Formula, Space group, System, Theory, Result, expt.
Cs4MoO6, "C2, #5", -, r²SCAN, crystal density 4.27 g/cc; energy relative to the most stable decomposition products 46 meV/atom; E_coh per atom 4.14 eV atom⁻¹, -
ordered Hf0.5Ti0.5O2, "Pnc2, #30", spin-unpolarized, HSE06, computed minimum vertical gap between the valence and conduction bands 4.91 eV; crystal density 7.15 g/cc, Hf0.5Ti0.5O2 (Pbcn): density = 7.21 g/cm³